Simulation summary

[r2SCAN+rVV10] clean W(110), AlCl3 adsorbed on a full inhibitor layer of butanethiol (bound by BuSH → C4H9S* + ½ H2; 6.1 per nm²), surface cell area 1.48 nm²: d_min(Al_molecule–H_inhibitor) = 2.06 Å, height of the precursor's Al relative to the undisturbed layer's topmost non-H atom = 2.6 Å, Q_Bader(adsorbate) = 0.00 e